DFT results

With r²SCAN0, we obtain for orthorhombic Al3PAs2 (Imm2) a computed electronic band gap of 2.98 eV.
With r2SCAN, we obtain for V5Pd (Cmmm) (-1.5% uniaxial strain along [001]) a computed electronic band gap of 0.00 eV.
Calculations on rhombohedral TlIO3 (thallous iodate) (R3m) with r2SCAN yield a computed electronic band gap of 3.09 eV.
Calculations on cubic ScPtRhIn (F-43m) with BEEF-vdW yield a computed electronic band gap of 0.00 eV.
With HSE06, we obtain for rhombohedral Lu2OSeF2 (R-3m) (+2% biaxial strain parallel to (11-20)) a computed electronic band gap of 3.55 eV.
With rMS-RPBEl, we obtain for monoclinic Be4Si3CN8 (C2) a computed electronic band gap of 3.71 eV.
Calculations on orthorhombic MgGaAlO4 (Imma) (lattice parameters set to MgInAlO4 values) with HSE06 yield a computed electronic band gap of 4.79 eV.
Calculations on tetragonal WPt2Ni (I4/mmm) with OFR2 yield a computed electronic band gap of 0.00 eV.
With DD-r²SCANH+SOC, we obtain for cubic Rb3TeF (Pm-3m) ((001)-plane biaxial strain: +3%, cell clamped out of plane) a computed electronic band gap of 3.68 eV.
Calculations on BaRhCoP2 (I-4m2) with HSE06 yield a computed electronic band gap of 0.00 eV.
With HSE06, we obtain for monoclinic AlInSi2O7 (C2) a computed electronic band gap of 5.46 eV.
Calculations on GaAl3N3As (Pm) (-0.8% uniaxial strain along [100]) with LDA yield a computed electronic band gap of 0.00 eV.
With HSE06, we obtain for orthorhombic ordered Hg0.75Zn0.25S0.5Te0.5 (Pmm2) ((001)-plane biaxial strain: +2.4%, cell clamped out of plane) a computed electronic band gap of 0.16 eV.
Calculations on tetragonal Tl2ZrBr5I (I4mm) with PBEsol yield a computed electronic band gap of 2.07 eV.
With LDA, we obtain for MgCdO2 (I-42d) a computed electronic band gap of 1.21 eV.
Calculations on trigonal GaAl2BAs4 (P3m1) with r²SCAN-L yield a computed electronic band gap of 0.23 eV.